Computed values

formula, symmetry, method, permittivity at 633 nm (ε1), permittivity at 633 nm (ε2)
Sc3Ni4Ge4 (scandium nickel germanide), Immm, r²SCAN, 6.1, 20
Mg-Rh-Cu compound Mg3RhCu, Cmcm, r²SCAN, -6.1, 11
CuPd4Se8 (copper palladium selenide), R-3m, r²SCAN, -3.4, 21
Hf6CuP2, P-62m, r²SCAN, 3.7, 23
Hf-Ru-Sn compound Hf3Ru4Sn, Pmmm, r²SCAN, 12, 20
Ca5Pd6Ge6 (calcium palladium germanide), Im-3m, r²SCAN, 8.4, 14
LaRh2Ge2, P4/nmm, r²SCAN, -1.7, 12
Y2TaNbGe2, P-4m2, r²SCAN, 6.8, 19
Y4RuPt3, P4/mmm, r²SCAN, -6.0, 13
Y2Ni2Ge, C2/c, r²SCAN, -1.6, 18
La3GdO (lanthanum gadolinium oxide), Pm-3m, r2SCAN+rVV10, -11, 17
Sc-Ir-Al compound Sc5Ir6Al, Immm, r²SCAN, -6.8, 15
La-Ni-Ga compound La3Ni2Ga4, C2/m, r²SCAN, -0.96, 18
Rh2SbAs, P21/m, r²SCAN, 8.0, 20
SbTeSe4, P2/m, r2SCAN+rVV10, 25, 11
Sr2LaAl2O7 (strontium lanthanum aluminum oxide), I4/mmm, r²SCAN, 1.5, 0.77
Ca-Cd-In compound CaCd2In, Cmcm, r²SCAN, -5.3, 33
Mg-Au-Zn compound MgAu5Zn6, Immm, r²SCAN, -19, 17
Pd-Ag-Ga compound PdAgGa4, Fddd, r²SCAN, -8.7, 30
SrCo2B2 (strontium cobalt boride), I4/mmm, r²SCAN, 3.4, 14
Hf-Ni compound Hf2Ni, C2/m, r²SCAN, -2.1, 23
Ca-Ag-Al compound CaAg7Al5, Imm2, r²SCAN, -12, 23
Ba-Sr-Pt-Al compound BaSrPtAl, R3m, r2SCAN+rVV10, -7.9, 9.4
Y-Pt-Ag compound YPt2Ag, I4/mmm, r²SCAN, 3.5, 26